DFT results

HSE06@PBE gives a nitrogen atom occupying an oxygen lattice site (N<sub>O</sub>) in calcite CCaO<sub>3</sub> (1 in 24) a calculated maximum bandgap in the neighbourhood of the Fermi energy of 3.481 eV, a calculated energy of the lowest unoccupied state relative to the highest occupied state of 3.447 eV, a total magnetization of the cell of 1 μB and a maximum local spin moment of 0.284 μB.
GGA-PBEsol gives Ag<sub>2</sub>CdIN [#123] a N(E) within ~0.4 eV of E<sub>F</sub> of 0.127 states/eV per atom and a Γ-point frequency of the computational cell's topmost phonon branch of 485.6 cm⁻¹.
When In2O3 (Ia-3) is measured, the ionisation energy is 8.15 eV. GGA-PBE predicts that the (0001) surface of corundum-type In2O3 [R-3c] (4.8 Å film) has an ionisation energy of 5.64 eV.
MACE-MPA-0 (machine-learned potential) gives ordered Cd<sub>0.2</sub>Zn<sub>0.8</sub>S<sub>0.8</sub>Te<sub>0.2</sub>(010) surface [#160] (8.0 Å film) an E<sub>surf</sub> of 0.23 J/m2.
PET-OMat-S (machine-learned potential) gives ordered Si<sub>0.5</sub>Sn<sub>0.25</sub>Ge<sub>0.25</sub> [#115] a Γ-point frequency of the computational cell's topmost phonon branch of 366.0 cm⁻¹ and a formation energy referenced to the F-43m phases of SiSn and SiGe of 32.02 meV atom⁻¹.
GGA-PBE gives a sheet of NbMoS3Se (remark: doubtful) a WF of 5.98 eV.
GGA-PBE gives a nitrogen atom occupying an oxygen lattice site (N<sub>O</sub>) (site 2 of 5) in ordered Ge<sub>0.5</sub>Si<sub>0.5</sub>O<sub>2</sub> [#5] (12.5% N) a calculated maximum bandgap in the neighbourhood of the Fermi energy of 1.788 eV and a calculated energy of the lowest unoccupied state relative to the highest occupied state of 0.926 eV.
PBE+D3(BJ) gives an atomically thin sheet of FeS [#129] (2 layers) (remark: doubtful) a WF of 4.81 eV.
HSE06 hybrid DFT gives GeSiSn(001) surface [#12] (10.6 Å film, hydrogen-capped) a calculated E<sub>g</sub> of 1.55 eV.
AM05 gives LuFeAlO4 [Cm] a calculated E<sub>g</sub> of 0.00 eV.
r2SCAN meta-GGA predicts that a tantalum atom occupying a niobium lattice site (Ta<sub>Nb</sub>) in Al<sub>2</sub>NbRu<sub>4</sub>Ti [#166] (1 in 4) has a N(E) within ~0.4 eV of E<sub>F</sub> of 0.452 states/eV per atom.
PBE+D3(BJ) predicts that GaInO<sub>3</sub>(0001) surface [#148] (9.4 Å film) has an E<sub>surf</sub> of 1.36 J/m2.
PBE+D3(BJ) predicts that ordered Hf<sub>0.5</sub>Zr<sub>0.5</sub>SeTe [#6] has a unit-cell edge length a of 6.359 Å, a lattice constant b of 3.795 Å, a cell parameter along the c axis of 6.586 Å, a ρ of 7.134 g/cm3, an average nearest-neighbor distance of 2.734 Å and a lattice parameter β (conventional cell) of 90.06 °.
PET-OMat-S+D3(BJ) (machine-learned potential) predicts that BiSbSeTe<sub>2</sub> [#160] has a lowest zone-center optical phonon frequency (negative if imaginary) of 46.14 cm⁻¹.
GGA-PBE predicts that the (11-20) surface of Co3Ge2 [P-6m2] (3.9 Å film) has a net magnetic moment μ of 0.68 Bohr magnetons per atom.
GGA-PBE predicts that P substituting for C in Y3C2I [P-3m1] (1 in 8) has a substitution energy of -2.14 eV.
PBE+D3(BJ) predicts that a neutral Se vacancy (next to 1 Bi and 2 In) in a sheet of BiInSe3 (20-atom cell) (remark: doubtful) has a WF of 4.86 eV.
GGA-PBE predicts that Si<sub>4</sub>TaTi [#22] has a formation energy per atom of -0.52 eV/atom.
GGA-PBE gives a platinum atom occupying a cobalt lattice site (Pt<sub>Co</sub>) in CoFeLa<sub>2</sub>Si<sub>2</sub> [#115] (1 in 4) (remark: doubtful: the average over energy may be far from the value at the Fermi level itself, and can even change the other way) a N(E) within ~0.4 eV of E<sub>F</sub> of 0.634 states/eV per atom.
MS2 predicts that an atomically thin sheet of ordered Ga<sub>0.5</sub>Al<sub>0.5</sub>Te [#156] (1 layer) (remark: doubtful) has an ionisation energy of 5.38 eV.
GGA-PBE predicts that the (111) surface of bcc Fe [Im-3m] (4.9 Å film) has a film thickness (nucleus to nucleus) of 3.868 Å and a shortest interatomic distance of 2.384 Å.
GGA-PBE predicts that ordered In<sub>0.5</sub>Ga<sub>0.5</sub>As [#156] (remark: doubtful: the cell and its end members may not have kept one structure) has a formation energy referenced to the P63mc phases of InAs and GaAs of 28.73 meV atom⁻¹.
MACE-MPA-0 (machine-learned potential) gives Ga<sub>2</sub>LuO<sub>6</sub>Sc [#8] a mean atomic volume of 12.2 A^3/atom.
DFT-LDA gives a slab model of the (110) surface of GeSiW (about 9 Å thick) a WF of 4.73 eV.
GGA-PBEsol gives Al<sub>3</sub>CoRu<sub>2</sub>(100) surface [#65] (6.2 Å film) a WF of 4.82 eV.
GGA-PBEsol predicts that the (11-20) surface of Ga3AlP3As [R3m] (9.7 Å film) has a calculated E<sub>g</sub> of 0.78 eV.
r2SCAN meta-GGA predicts that a cadmium atom occupying a scandium lattice site (Cd<sub>Sc</sub>) (site 2 of 3) in N<sub>2</sub>ScY [#156] (1 in 9) (remark: doubtful: the moment doesn't fit the electron count, so bands are partly filled on this k-mesh) has a calculated maximum bandgap in the neighbourhood of the Fermi energy of 0.827 eV and a calculated energy of the lowest unoccupied state relative to the highest occupied state of 0.000 eV.
Experiment gives NiCO3 (R-3c) a formation enthalpy of -680 kJ/mol (298 K). GGA-PBEsol predicts that NiCO3 [R-3c] (remark: not the ground state) has a formation energy per atom of -1.17 eV/atom.
PET-MAD-S 1.6 (machine-learned potential) gives C<sub>6</sub>Hf<sub>5</sub>Zr [#12] a formation energy per atom of -1.11 eV/atom.
GGA-PBEsol predicts that AlN<sub>3</sub>ScY(11-20) surface [#156] (4.8 Å film) has a calculated E<sub>g</sub> of 0.62 eV.
GGA-PBEsol predicts that BaP<sub>2</sub>Zn<sub>2</sub>(101) surface [#139] (3.8 Å film) has a calculated E<sub>g</sub> of 0.68 eV.
GGA-PBEsol predicts that ordered Hf<sub>0.5</sub>Ti<sub>0.5</sub>Si(010) surface [#11] (7.4 Å film) has a N(E) within ~0.2 eV of E<sub>F</sub> of 0.602 states/eV per atom.